{"compound": "sphalerite (zinc monosulfide)", "system": "Mg diffusing interstitially, path: the lowest for long-range travel, charge +2", "method": "DFT (r2SCAN)", "remark": "a rival form or path lies close; not checked against measurements", "migration barrier at a hydrostatic volumetric strain of -1.5% [eV]": 0.925, "migration barrier at a hydrostatic volumetric strain of +1.5% [eV]": 0.886, "migration energy at -2% biaxial strain in the (001) plane for the most favorable orientation [eV]": 0.912, "migration energy at +2% biaxial strain in the (001) plane for the most favorable orientation [eV]": 0.864, "migration energy at -1% strain under uniaxial stress along [110], most favorable orientation [eV]": 0.893, "migration energy at +1% strain under uniaxial stress along [110], most favorable orientation [eV]": 0.880}
{"compound": "cuprite (red copper oxide)", "system": "Pd diffusing interstitially, path: the lowest for long-range travel, charge 0", "method": "DFT (r2SCAN)", "remark": "a rival form or path lies close; not checked against measurements", "migration barrier at a hydrostatic volumetric strain of -1.5% [eV]": 0.322, "migration barrier at a hydrostatic volumetric strain of +1.5% [eV]": 0.343, "migration energy at -2% biaxial strain in the (001) plane for the most favorable orientation [eV]": 0.257, "migration energy at +2% biaxial strain in the (001) plane for the most favorable orientation [eV]": 0.209, "migration energy at -1% strain under uniaxial stress along [110], most favorable orientation [eV]": 0.313, "migration energy at +1% strain under uniaxial stress along [110], most favorable orientation [eV]": 0.291}